| crystal | symmetry | system | experiment | theory | remark | result |
|---|---|---|---|---|---|---|
| Li2TiMoO6 | R3 | - | - | PBEsol | - | volume per atom 10.0 Å³/atom |
| rock-salt SnSe | Fm-3m | - | SnSe (Pnma): transverse speed of sound = 1250 m/s (ultrasonic pulse echo), Debye temperature = 142 K (300 K, from elastic constants, derived from sound speeds along b, ultrasonic pulse-echo); SnSe (α, Pnma): longitudinal speed of sound = 2717 m/s | PBEsol | doubtful | longitudinal wave velocity of the polycrystalline aggregate 3.983 km/s; polycrystalline shear wave velocity 2.220 km/s; Debye temperature from elastic constants 247.8 K |
| PdZn3 | P-6m2 | neutral Pd vacancy, 36-atom cell | - | r²SCAN | - | near-Fermi-level density of states (DOS, window half-width ≈ 0.4 eV) 0.346 states/eV per atom |
| barium aluminum tantalate | Fm-3m | neutral Ta monovacancy, 40-atom supercell, referenced to the pure elements | - | MACE-MPA-0+D3(BJ) (machine-learned potential) | - | defect formation energy 16.43 eV |
| hexagonal tungsten disilicide | P6222 | neutral W monovacancy, 27-atom supercell, W-rich conditions | - | MACE-MPA-0+D3(BJ) (machine-learned potential) | - | defect formation energy 2.84 eV |
| VAsBr | P3m1 | two-dimensional (2D) nanosheet, 2L | - | PBE+D3(BJ) | - | cleavage energy E_cl 0.69 J m-2 |
| GaBSb2 | R3m | Ge incorporated on the Ga sublattice, with 25% germanium | - | PBEsol | - | near-Fermi-level density of states (DOS, window half-width ≈ 0.4 eV) 0.204 states/eV per atom |
| BAl2As2Sb(1 0 0) surface | Imm2 | thickness t = 5.8 Å | - | PBE+D3(BJ) | - | CBM depth below vacuum 5.05 eV |
| ordered RbBr0.5I0.5 | P4/mmm | - | - | PBEsol | - | unit-cell parameter a 5.022 Å; unit-cell parameter c 7.102 Å |
| CrMnB2 | Amm2 | neutral Mn-on-Cr antisite, 24-atom cell, from the pure elements | - | PBEsol | - | defect formation energy 0.08 eV |
| NbCoNiSi2(1 0 0) surface | I-4m2 | thickness t = 7.1 Å | - | PBEsol | - | surface energy per unit area 2.71 J m-2 |
| MoSi2-type Au2Al | I4/mmm | (001) surface, 8.7 Å film | - | PBE | - | near-Fermi-level density of states (DOS, window half-width ≈ 0.2 eV) 0.331 states/eV per atom |
| ordered InSe0.75S0.25 | P3m1 | neutral S monovacancy, 32-atom supercell | - | PBE+D3(BJ) | - | computed maximum gap around the Fermi energy 0.415 eV; computed energy of the lowest unoccupied state relative to the highest occupied state 0.415 eV |
| ordered W0.5Mo0.5S2 | P-6m2 | neutral Mo interstitial, 24-atom supercell | - | vdW-DF2 | doubtful | cell spin magnetic moment 0.000 Bohr magnetons; maximum site-projected spin moment 0.000 Bohr magnetons |
| TiReSi | P-62m | neutral Re-on-Si antisite (6-fold site), 27-atom cell, from the pure elements | - | PET-OMat-S (machine-learned potential) | - | defect formation energy 3.63 eV |
| ordered LiI0.25Cl0.75 | Pm-3m | - | - | PBEsol | - | formation enthalpy -1.69 eV/atom |